Computed values

Within r2SCAN+rVV10, orthorhombic Zn₂SnO₄ (010) [spinel (110)] with a cubic LiI (110) overlayer, fit 2 is found to have an interface separation energy of 1.17 J/m^2, a shortest nearest-neighbour distance across the interface of 1.87 Å and a dipole-induced potential shift at the interface of 0.461 eV.
Within r2SCAN+rVV10, trigonal Sr₅Cd₃Sb₃F₇ [P3] is found to have a formation enthalpy of -2.62 eV per atom.
Within r2SCAN+rVV10, orthorhombic Bi₂TeO₆ (010) with a cubic ZnS (100) overlayer is found to have an interface separation energy of 1.64 J/m^2, a shortest nearest-neighbour distance across the interface of 2.00 Å and a dipole-induced potential shift at the interface of 1.57 eV.
Ag with I in solid solution (750 K) was studied in r2SCAN, where its free energy change per solute atom on segregation from the bulk to grain boundaries equals -0.631 eV, its lowest site segregation energy ΔE_seg equals -0.850 eV and its change in crystal volume due to one solute atom equals 17.1 Å^3.